Computed values

r²SCAN run on Mg2NiGa8 in No. 65, point defect Cd_Ga (site 2 of 3), substitution level 1/24 finished: electronic density of states near the Fermi level (within about 0.4 eV) = 0.332 states/eV per atom
r2SCAN+D3(BJ) run on KNbO3 (potassium metaniobate) in No. 6, point defect As_Nb, substitution level 1/6 finished: substitutional energy = 6.78 eV
HSE06 run on SrMgRh4 in No. 216, point defect Cu_Rh, doped with 6.25% copper (remark: doubtful: the average over energy may be far from the value at the Fermi level itself, and can even change the other way) finished: electronic density of states near the Fermi level (within about 0.4 eV) = 0.502 states/eV per atom
MACE-MPA-0 (machine-learned potential) run on ScHf3C2S2 in No. 156 finished: cell volume per atom = 15.0 Å³ per atom
r2SCAN+rVV10 run on AgCu4Bi in No. 216 (remark: doubtful) finished: electronic density of states near the Fermi level (within about 0.4 eV) = 0.216 states/eV per atom
vdW-DF3-opt1 run on AsOF in No. 14, point defect P_As, substitution level 1/8 finished: substitutional energy = -0.99 eV
vdW-DF2 run on Ba4PdCuZn2 in No. 187, point defect In_Pd, substitution level 1/4 finished: electronic density of states near the Fermi level (within about 0.4 eV) = 0.909 states/eV per atom
HSE06 run on SrSiO3 in Pm-3m, Ir substituting for Sr, 1 in 8 finished: cell length a = 3.641 Å, average distance from the dopant site to its 12 nearest neighbors = 2.566 Å, relative change in volume per atom = -0.642 %